Computed values

| crystal | space group | case | theory | remark | result |
|---|---|---|---|---|---|
| Pt<sub>4</sub>La<sub>3</sub>Ge<sub>4</sub> | Immm, #71 | neutral missing lanthanum atom (12-fold site), 33-atom cell | DFT (r2SCAN) | - | electronic density of states near the Fermi level (within about 0.4 eV) 0.619 states/eV per atom |
| Sn<sub>2</sub>V<sub>2</sub>SSe<sub>7</sub> | Cm, #8 | - | MS-PBEl | - | electronic density of states near the Fermi level (within about 0.4 eV) 0.393 states/eV per atom; spin polarisation near the Fermi level 52.88 %; largest local magnetic moment (spin contribution) 1.359 Bohr magnetons |
| AlTi<sub>2</sub>C MAX phase | - | iron dopant on an aluminum site, 1 in 8 | hybrid DFT (HSE06) | - | electronic density of states near the Fermi level (within about 0.4 eV) 0.364 states/eV per atom; spin polarisation near the Fermi level -5.80 %; net magnetic moment of the simulation cell (spin only) 3.362 Bohr magnetons; largest local magnetic moment (spin contribution) 3.373 Bohr magnetons |
| Ga<sub>7</sub>Cu<sub>2</sub>Sr<sub>3</sub> | C2/m, #12 | - | DFT (r2SCAN) | - | electronic density of states near the Fermi level (within about 0.4 eV) 0.358 states/eV per atom |
| Au2Cu | I4/mmm | Hg substituting for Au, 1 in 18 | hybrid DFT (HSE06) | - | electronic density of states near the Fermi level (within about 0.4 eV) 0.229 states/eV per atom |
| Fe<sub>2</sub>Rb<sub>4</sub>S<sub>5</sub> | P-1, #2 | - | DFT-PBEsol | not the ground state | electronic density of states near the Fermi level (within about 0.4 eV) 0.461 states/eV per atom; spin polarisation near the Fermi level 19.77 %; largest local magnetic moment (spin contribution) 2.851 Bohr magnetons |
| Sr2Pt2Sn | P-1 | - | DFT (r2SCAN) | - | electronic density of states near the Fermi level (within about 0.4 eV) 0.460 states/eV per atom |
| IrNi3Se8 | P-3m1 | - | HSE06+D3(BJ) | - | electronic density of states near the Fermi level (within about 0.4 eV) 0.238 states/eV per atom |
| La6Au3CdCu11Sn9 | C222 | - | MS-B86bl | - | electronic density of states near the Fermi level (within about 0.4 eV) 0.430 states/eV per atom |
| CdLiRb<sub>2</sub>F<sub>6</sub> | Fm-3m, #225 | sodium dopant on a lithium site, 1 in 4 | HSE12 | - | electronic density of states near the Fermi level (within about 0.4 eV) 0.388 states/eV per atom |
| CrW<sub>3</sub>B<sub>4</sub> | P1, #1 | - | r2SCAN+SOC | - | electronic density of states near the Fermi level (within about 0.4 eV) 0.416 states/eV per atom |
| ordered LaAs<sub>0.5</sub>Sb<sub>0.5</sub> | R-3m, #166 | - | DFT (r2SCAN) | doubtful: the average over energy may be far from the value at the Fermi level itself, and can even change the other way | electronic density of states near the Fermi level (within about 0.4 eV) 0.123 states/eV per atom |
| YPd4Al3 | R-3m | neutral Pd vacancy (14-fold site), 32-atom cell | hybrid DFT (HSE06) | - | electronic density of states near the Fermi level (within about 0.4 eV) 0.336 states/eV per atom |
| La<sub>4</sub>As<sub>2</sub>SbBi | P2/m, #10 | neutral interstitial hydrogen, 32-atom cell | DFT-PBEsol | doubtful: the average over energy may be far from the value at the Fermi level itself, and can even change the other way | electronic density of states near the Fermi level (within about 0.4 eV) 0.362 states/eV per atom |
| Mo<sub>3</sub>WP<sub>6</sub>As<sub>2</sub> | Cm, #8 | - | HSE12s | - | electronic density of states near the Fermi level (within about 0.4 eV) 0.131 states/eV per atom |
| Ga<sub>3</sub>Zn<sub>4</sub>Ca<sub>2</sub>Si | P-4m2, #115 | - | r2SCAN+D4 | doubtful | electronic density of states near the Fermi level (within about 0.4 eV) 0.281 states/eV per atom |